First-principles data

We ran PBEsol on intermetallic NbRu4Mo (P-6m2) (same cell size and shape as NbW4Mo) and found that its polarization-averaged intraband plasma energy is 4.103 eV, its ab-plane unscreened plasma frequency is 3.644 eV, its bare c-axis plasma frequency ωp,c is 4.894 eV, its ρ × λ (directional average) is 14.58 10⁻¹⁶ Ω m², its in-plane ρλ product is 17.05 10⁻¹⁶ Ω m² and its product of resistivity and electron mean free path along the c direction is 11.31 10⁻¹⁶ Ω m².